Calculated properties

| crystal | symmetry | case | theory | remark | result |
|---|---|---|---|---|---|
| Ba4Sb2O | I4mm, No. 107 | - | r²SCAN+rVV10 | - | magnetic moment per atom 0.00 μB per atom |
| HgAs2O6 | P-31m | - | r2SCAN meta-GGA | - | mass density 7.15 g/cc; formation energy ΔEcp relative to the most competing phases -60 meV per atom; cohesive energy 3.69 eV/atom |
| Sb3AsTe3 | R-3m, No. 166 | - | r²SCAN+rVV10 | without spin-orbit coupling | calculated bandgap 0.00 eV |
| Sc2Mn3Ir(001) surface | C2/m, No. 12 | - | r2SCAN meta-GGA | - | E_surf 1.95 J/m^2 |
| orthorhombic indium vanadate | - | - | evGW0 | - | calculated bandgap 5.83 eV |
| SrLaO | C2/m | - | r²SCAN+rVV10 | - | elongation of the crystal's equilibrium form 1.06; flatness of the equilibrium crystal shape 1.35; area fraction of the dominant facet family in the Wulff shape 23 %; mean surface energy of the equilibrium morphology 0.535 J/m^2; energy of formation of a 5 nm nanocrystal -1.868 eV/atom; Wulff shape sphericity Ψ 0.91 |
| Na7Sr8Mn8CoH48 | P1, No. 1 | - | r2SCAN meta-GGA | - | E_f -0.32 eV/atom |
| Ta4W | I4/m, No. 87 | - | r2SCAN meta-GGA | - | E_f -0.05 eV/atom |
| ordered Hf0.25Ti0.75 | P63/mmc, No. 194 | - | r2SCAN meta-GGA | - | elongation of the crystal's equilibrium form 1.05; flatness of the equilibrium crystal shape 1; area fraction of the dominant facet family in the Wulff shape 30 %; mean surface energy of the equilibrium morphology 2.12 J/m^2; energy of formation of a 5 nm nanocrystal 0.332 eV/atom; Wulff shape sphericity Ψ 0.98 |
| cubic perovskite SrNbO3 | Pm-3m, No. 221 | - | r²SCAN+rVV10 | - | elastic shear modulus 92 GPa; modulus of elasticity in tension 238 GPa |
| LuCu2O4 | I41/a | - | r2SCAN meta-GGA | - | E_f -1.89 eV/atom |
| Sc2O2(TeO3) | P21/c | (11-1) surface | r2SCAN meta-GGA | - | E_surf 0.78 J/m^2 |
| TiTaSi | Fddd, No. 70 | chlorine interstitial | r2SCAN meta-GGA | - | E_bind (single Cl interstitial) -3.17 eV; volume change on inserting one Cl atom 17.5 Å3; change in total cell magnetisation on addition of one chlorine atom 0.77 μB |
| MnPt4 | I4/m | - | r2SCAN meta-GGA | - | bulk modulus 227 GPa |
| Ag2HgSiTe4 | I-4, No. 82 | - | HSE06 hybrid DFT | - | calculated min. direct gap 1.17 eV |
| Ag3AuCd(010) surface | P21/m, No. 11 | - | the study of adsorption in HSE06+D4 (starting from r²SCAN's structures) | - | adsorption energy ΔE_H calculated with HSE06+D4 0.03 eV; adsorption energy ΔE_Cl calculated with HSE06+D4 -0.95 eV; HSE06+D4 adsorption energy difference (H minus Cl) 0.98 eV |
| Ga3SiCN3 | P3m1, No. 156 | - | r²SCAN+rVV10 | - | elastic shear modulus 131 GPa; modulus of elasticity in tension 325 GPa |
| Hf5Ge4 | Pnma, No. 62 | - | r2SCAN meta-GGA | - | mass density 11.74 g/cc; formation energy ΔEcp relative to the most competing phases -35 meV per atom; cohesive energy 6.02 eV/atom; DOS at EF 0.36 per eV per atom |
| LaSbO | P21/m, No. 11 | neutral lanthanum monovacancy | r2SCAN meta-GGA | - | M_tot(with vacancy) − M_tot(pristine) 0.00 μB |
| MgHg2CdTe4 | I-42m | - | the study of doping limits (r²SCAN+rVV10, against HSE06's band edges) | - | depth of the n-type pinning level below the bottom of the conduction band -0.08 eV; Fermi-level limit for hole doping, measured upward from the top of the valence band 0.04 eV; lesser of the p-type doping limit above EV and the n-type doping limit below EC -0.08 eV |
| Y3Bi8ScTa4O28 | P2/m, No. 10 | - | r²SCANh | - | volume 14.3 Å3/atom |
| CsK2ScV2O8(0001) surface | P-3m1, No. 164 | - | r2SCAN meta-GGA | - | E_surf 0.35 J/m^2 |
| BaSi2O5 | Pnma | (100) surface | r2SCAN meta-GGA | - | E_surf 0.53 J/m^2 |
| Pb2Zn(BO3)2 | C2/m, No. 12 | - | r2SCAN meta-GGA | - | volume 12.0 Å3/atom |